First-principles data

| Crystal | Symmetry | Method | Remark | Formation energy [eV/atom] | observed |
|---|---|---|---|---|---|
| Al8P2Bi3Sb3 | P3m1, No. 156 | SCAN | doubtful: it includes the strain energy of another functional's geometry | -0.16 | - |
| TiNbGe2 | Pmmm, No. 47 | PBE | - | -0.35 | - |
| AgIrMoW | Pmm2, No. 25 | LDA | - | 0.14 | - |
| Tl3AuCo | P3m1, No. 156 | MACE-MPA-0 (machine-learned potential) | - | 0.31 | - |
| TiGeO4 | Pmn21, No. 31 | PBE | - | -2.33 | - |
| WAs2 | I4/mmm, No. 139 | LDA | - | 0.18 | - |
| NbP | Fm-3m | PET-OMAD-S (machine-learned potential) | - | -0.68 | - |
| CoZrHfP | P21/m, No. 11 | PBE | - | -0.94 | - |
| PbZnLa2Si2 | Imm2, No. 44 | optB88-vdW | doubtful: it includes the strain energy of another functional's geometry | -0.42 | - |
| TiZr2S6 | C2/m, No. 12 | rev-vdW-DF2 | - | -1.61 | - |
| Ge4SSe2Te | Pmmm, No. 47 | PBEsol | - | -0.18 | - |
| ScBa2BiO6 | P4/mmm | r²SCAN | - | -2.65 | - |
| MoAg | P-6m2 | r²SCAN | doubtful: it includes the strain energy of another functional's geometry | 0.58 | - |
| TiZrCaBaO6 | F-43m, No. 216 | rSCAN | doubtful: it includes the strain energy of another functional's geometry | -3.47 | - |
| Pb3S2Se | P-3m1, No. 164 | PET-OMat-S (machine-learned potential) | - | -0.56 | - |
| MoNbN2 | P-6m2, No. 187 | PBE | doubtful: it includes the strain energy of another functional's geometry | -0.66 | - |
| Sn3C2Ge | P3m1 | LDA | - | 0.81 | - |
| C7Si5 | C2, No. 5 | PET-MAD-S 1.6 (machine-learned potential) | - | 0.28 | - |
| Sn2CuNi | Pnnm, No. 58 | RPBE | - | -0.11 | - |
| PbGeSSe | Pmn21, No. 31 | LDA | - | -0.40 | - |
| Mg4P2Se | P4/mmm, No. 123 | PBEsol | - | -0.52 | - |
| SnPbSrBaO6 | P3m1, No. 156 | PBEsol | doubtful: it includes the strain energy of another functional's geometry | -1.82 | - |
| LaCo2As4 | Fddd | PBE | - | -0.44 | - |
| Al2In3NAs4 | R3m, No. 160 | PBE | doubtful: it includes the strain energy of another functional's geometry | -0.16 | - |
| NaHgB2C2 | P-3m1 | r²SCAN+rVV10 | doubtful: it includes the strain energy of another functional's geometry | 0.13 | - |
| NbLiO3 | P4/mbm, No. 127 | MACE-MPA-0 (machine-learned potential) | - | -2.53 | NbLiO3 (hexagonal, R3c): formation enthalpy -1365.2 kJ/mol (298 K) |
| SnHfTe4 | Imma, No. 74 | AM05 | doubtful: it includes the strain energy of another functional's geometry | -0.41 | - |
| Y4Sc3AlN8 | P2/m | PBEsol | - | -1.78 | - |
| AlGa4P5 | R3m, No. 160 | r²SCAN | doubtful: it includes the strain energy of another functional's geometry | -0.56 | - |
| Ta3Zr3C4 | P3m1, No. 156 | optB88-vdW | doubtful: it includes the strain energy of another functional's geometry | -0.60 | - |
| Hf2WTaO8 | Cmmm | PBE | doubtful: it includes the strain energy of another functional's geometry | -2.67 | - |
| Ti2CoO4 | Fd-3m, No. 227 | PBEsol | doubtful | -2.40 | - |